At the HSE03+SOC level, a (10-10) film of Nb2Co3Sn (about 9 Å thick (on the ordered crystal's own axes), with Rh for the outermost Co) shows a density of states within about 0.2 eV of the Fermi level of 0.752 states/eV per atom.

At the HISS level, Nb1 Ru2 Ta2 W1 (100) in Cmmm (slab thickness = 6.7 Å) shows a density of states within about 0.2 eV of the Fermi level of 0.549 states/eV per atom.

According to DFT (LDA), Ag4 Au1 in I4/mmm has a density of states within about 0.2 eV of the Fermi level of 0.246 states/eV per atom.

At the DFT (LDA) level, Al4 Co1 Ir1 Rh2 (11$\bar{2}$0) in R$\bar{3}$m (slab thickness = 10.4 Å) shows a density of states within about 0.2 eV of the Fermi level of 0.519 states/eV per atom.

According to DFT-PBEsol, Mg5 Ni1 (110) in P4/mmm (slab thickness = 4.4 Å) has a density of states within about 0.2 eV of the Fermi level of 0.602 states/eV per atom.

At the DFT-PBEsol level, the (010) surface of MoPAs in Cmc21 (17.2 Å film) shows a density of states within about 0.2 eV of the Fermi level of 0.304 states/eV per atom.

At the DFT-PBEsol level, Au1 Bi1 Sn2 (11$\bar{2}$0) in R3m (slab thickness = 8.5 Å) (remark: doubtful) shows a density of states within about 0.2 eV of the Fermi level of 0.629 states/eV per atom.

At the AM05 level, As2 Rh2 Y1 (100) in P4/nmm (slab thickness = 8.3 Å) shows a density of states within about 0.2 eV of the Fermi level of 0.583 states/eV per atom.